Simulation summary

Calculations on Ca2HFBr2 (P-4m2) with AFQMC yield a cohesive energy (E_coh) of 4.039 eV/atom.